First-principles data

LaAuO$_{2}$(11-20) surface (R-3m) (slab thickness = 5.8 Å) was studied in PBEsol+D3, where its surface formation energy equals 1.2 J/m². Within DFT (PBE), the (100) surface of PdNiGeSi (Pmn21) (5.2 Å film) is found to have a surface formation energy of 1.2 J/m². Within optB88-vdW, HfMo$_{2}$Si$_{6}$(001) surface (C222) (slab thickness = 13.0 Å) (remark: doubtful: it includes the strain energy of another functional's geometry) is found to have a surface formation energy of 2.1 J/m². Co$_{3}$Ag(100) surface (I4/mmm) (slab thickness = 7.4 Å) was studied in DFT (PBE), where its surface formation energy equals 1.6 J/m². Within SevenNet-0 (machine-learned potential), cuprite-type Ag$_{2}$O(111) surface (Pn-3m) (slab thickness = 10.7 Å) is found to have a surface formation energy of 0.5 J/m². hexagonal La$_{2}$O$_{2}$S(10-11) surface (slab thickness = 6.2 Å) was studied in r2SCAN meta-GGA, where its surface formation energy equals 0.6 J/m². CSi$_{3}$(11-20) surface (R3m) (slab thickness = 4.9 Å) was studied in PET-OMat-S (machine-learned potential), where its surface formation energy equals 1.1 J/m². Within DFT-LDA, Ge$_{5}$C(11-20) surface (P3m1) (slab thickness = 5.7 Å) (remark: doubtful: it includes the strain energy of another functional's geometry) is found to have a surface formation energy of 0.6 J/m². The (010) surface of PdNiGe2 (Pmc21) (12.0 Å film) was studied in BLYP (remark: doubtful: it includes the strain energy of another functional's geometry), where its surface formation energy equals 0.8 J/m². Within revPBE, MnCoPd$_{2}$(110) surface (Pmmm) (slab thickness = 6.7 Å) (remark: doubtful: it includes the strain energy of another functional's geometry) is found to have a surface formation energy of 1.3 J/m². AlGa$_{3}$N$_{4}$(010) surface (Cm) (slab thickness = 4.7 Å) was studied in PET-OMat-S (machine-learned potential), where its surface formation energy equals 1.9 J/m². Within DFT (PBEsol), the (100) surface of LaCuOSe (P4/nmm) (6.0 Å film) is found to have a surface formation energy of 0.9 J/m². Within PET-OMat-S (machine-learned potential), IrCo$_{2}$Ga$_{3}$(110) surface (P4/mmm) (slab thickness = 6.2 Å) is found to have a surface formation energy of 1.3 J/m². Within PET-MAD-S 1.6 (machine-learned potential), the (11-20) surface of InGa2Al2As5 (R3m) (6.1 Å film) is found to have a surface formation energy of 0.7 J/m². theta-Al$_{2}$O$_{3}$(001) surface (slab thickness = 5.5 Å) was studied in PET-MAD-S 1.6 (machine-learned potential), where its surface formation energy equals 1.2 J/m². As measured, Al2O3 (phase not stated) has a mean surface energy of 0.905 J/m² (face). Within DFT (PBEsol), the (010) surface of Sc2GaN3 (Immm) (4.5 Å film) (remark: doubtful: it includes the strain energy of another functional's geometry) is found to have a surface formation energy of 1.1 J/m².